DFT results

## α-cristobalite SiO2(101) slab with 4.9 single Si–OH groups per square nanometer of surface, reaction O-GaEt2* + H → O-GaEt(CH2CH2)* + H2 (hydrogen abstraction by a radical; following O-H* + GaEt3 → O-GaEt2* + C2H6; the grafted Ga is bonded to one O and one OH of the surface), simulation cell of area 1.63 nm²
RPBE//r2SCAN+rVV10 results
remark: not checked against measurements
activation energy Ea measured from the adsorbed state: 0.07 eV
saddle-point energy relative to the reactant asymptote: 0.16 eV
reverse activation barrier Ea,r with respect to the adsorbed products: 0.52 eV
overall Ea (max. rise from any state to a later state, incl. desorption): 0.16 eV

## H/Ge(111) at a coverage of one H on every top-layer Ge atom, etch step (*Ge)GeF3 + HF(g) + HF(g) → *GeH + GeF4(g) + HF(g) (HF breaking the last Ge-Ge back bond, with a second HF as the proton's relay; once the site has reacted with 2 HF), in-plane cell area of 1.25 nm²
r2SCAN+rVV10 results
remark: this method missed its lab check on barriers; other bonds change too
Ea (from the adsorbed state): 2.06 eV
saddle-point energy relative to the separated-reactant asymptote: 1.13 eV

## β-Si3N4(0001) with 6.0 NH2 and 6.0 NH per nm², reaction N-H* + Cu(hfac)(vtms) → N-Cu(vtms)* + Hhfac (first ligand exchange; vtms = vinyltrimethylsilane), 1.50 nm² cell
rev-vdW-DF2//r2SCAN+rVV10 results
remark: r2SCAN+rVV10 missed its lab check on barriers; the saddle may be that of another motion
activation energy Ea measured from the adsorbed state: 1.90 eV
saddle-point energy relative to the reactant asymptote: 0.80 eV
reverse activation barrier Ea,r with respect to the adsorbed products: 0.10 eV
overall Ea (max. rise from any state to a later state, incl. desorption): 2.33 eV